First-principles data

Crystal, Space group, Case, Method, Remark, Result
orthorhombic La4TiZrO10, Amm2, -, MACE-MPA-0 (machine-learned potential), -, min. optical phonon freq. at Γ (imag. as negative) -259.0 1/cm
rhombohedral Fe4CoGa2, R-3m, -, MACE-MPA-0 (machine-learned potential), -, elastic constant C44 62.57 GPa; Voigt-Reuss-Hill Poisson ratio ν_VRH 0.300; longitudinal wave velocity of the polycrystalline aggregate 5.481 km s⁻¹; isotropic aggregate V_S 2.931 km s⁻¹; θ_D from elastic constants 422.9 K
monoclinic Mg3Si2GeP6, C2, -, GGA-PBEsol, doubtful, m_e* 0.22 m₀
cubic Bi3AlO, Pm-3m, -, r²SCAN, without LO-TO splitting, highest-frequency Γ mode without LO–TO splitting 132 1/cm
hexagonal Y3NiLiCuAl3, P-62c, "(0001) in-plane biaxial strain of +2.4%, no out-of-plane cell relaxation", AM05, -, electronic DOS in a window of about ±0.4 eV centered on the Fermi energy 0.808 states/eV per atom
tetragonal Mn4Co5, I4/mmm, uniaxially strained by +3.6% along [100], r²SCAN, -, V/N 12.3 A^3/atom
rhombohedral In7PN4Sb2, R3m, -, DFT-LDA, -, electronic DOS in a window of about ±0.4 eV centered on the Fermi energy 0.251 states/eV per atom
Sc6AsP2Sb3, C2/m, -1% biaxial strain in the (010) plane, HSE12s+SOC, -, calculated electronic band gap 0.00 eV
trigonal SrNi2O6, P-31m, -, PET-OMat-S (machine-learned potential), -, polycrystalline shear modulus in the Voigt-Reuss-Hill approximation 34.32 GPa; aggregate Young's modulus Y (VRH) 91.60 GPa; elastic constant C11 130.1 GPa; elastic constant C12 77.82 GPa; elastic constant C13 69.86 GPa; elastic constant C33 134.7 GPa
cubic Nb4CuTe8, F-43m, -, r²SCAN, -, V/N 26.6 A^3/atom
cubic CrFeSi2, Fm-3m, -, GGA-PBEsol, -, electronic DOS in a window of about ±0.2 eV centered on the Fermi energy 1.155 states/eV per atom; mean magnitude of the group velocity on the Fermi surface 2.391 10⁵ m/s; electron spin polarization in an energy window around E_F -53.48 %; elastic constant C11 270.0 GPa; elastic constant C12 183.9 GPa; elastic constant C44 60.31 GPa
orthorhombic RhAs, Pnma, -, MGGAC, -, electronic DOS in a window of about ±0.2 eV centered on the Fermi energy 0.409 states/eV per atom
Mg2Au3Ag4, C2/m, at 5 GPa, MS-PBEl, -, electronic DOS in a window of about ±0.2 eV centered on the Fermi energy 0.229 states/eV per atom
monoclinic AgMnTiSe4, C2/m, cell parameters taken from AgMnTiS4, HISS, -, highest spin magnetic moment among all atomic sites 3.801 μ_B
Heusler Co2FeIn, Fm-3m, -, GGA-PBEsol, -, K_0 185 GPa
tetragonal Ti2NiSi2, P4/mbm, -, TM, -, E_f -0.86 eV per atom
rhombohedral ZnAl4P4S, R3m, -, rSCAN, -, hole effective mass m_h* harmonically averaged over directions 0.469 m₀
tetragonal Hf4RuRh, P4/mmm, -, PET-OMat-S (machine-learned potential), without LO-TO splitting, highest-frequency Γ mode without LO–TO splitting 174 1/cm
tetragonal scheelite BiVO4, -, -, r²SCAN, -, calculated electronic band gap 2.42 eV
orthorhombic Nb2SnVS8, Pmm2, -, rVV10, doubtful, net spin moment 0.15 Bohr magnetons per atom
orthorhombic Cr5PtPdNi3, Amm2, -, GGA-PBEsol, doubtful, E_f 0.00 eV per atom
monoclinic RuPd3Ge4, Pm, biaxially strained by +2% in the (001) plane, r²SCAN, -, d_max from Ru to its first coordination shell 2.585 Å; (001) out-of-plane strain -1.935 %
Pb3SnSe4, Cmmm, -, GFN1-xTB (tight binding), -, polycrystalline shear modulus in the Voigt-Reuss-Hill approximation 48.64 GPa; aggregate Young's modulus Y (VRH) 125.4 GPa; Voigt-Reuss-Hill Poisson ratio ν_VRH 0.289; longitudinal wave velocity of the polycrystalline aggregate 4.319 km s⁻¹; isotropic aggregate V_S 2.353 km s⁻¹; θ_D from elastic constants 267.4 K
orthorhombic CoCu2O3, Cmmm, -, GGA-PBEsol, not the ground state, electronic DOS in a window of about ±0.2 eV centered on the Fermi energy 0.612 states/eV per atom; highest spin magnetic moment among all atomic sites 2.518 μ_B